Computed values

We ran r2SCAN+D3(BJ) on ScTaS6 [Pm] and found that its mean spacing of the layers is 8.906 Å.

When Bi substituting for Cd (site 2 of 3) in Cd3Zn3S4Se2 [P3m1] (1 in 9) is calculated with LDA (remark: doubtful: it includes the strain energy of another functional's geometry), the substitution energy is 2.22 eV.